DFT results

Within PBEsol on HSE06 geometries, Re at an interstitial site in diamond cubic Si (charge -1, spin 1, about Td symmetry, nucleus: Si with 4 Si at 2.36 Å, 6.08 Å from the atom with the most spin, mean of 24 alike) (remark: sensitive to the k-mesh; the isotropic part lacks core polarization) is found to have an A_iso(²⁹Si) of -6.99 MHz and an axial component b of the ²⁹Si hyperfine tensor (A∥ = a + 2b) of -0.32 MHz.